Computed values

compound & space group & system & functional & computed widest gap in the density of states around E$_{F}$ [eV] & computed HOMO-LUMO gap [eV] \\
\hline
tetragonal Al4 As1 Ga1 P4 & #82 & Te replacing P, 1 out of 16 & r²SCAN+D3(BJ)-ATM+SOC & 1.731 & 0.000 \\
orthorhombic Al3 Ga1 In3 P7 & #44 & - & TPSSh & 1.927 & 1.927 \\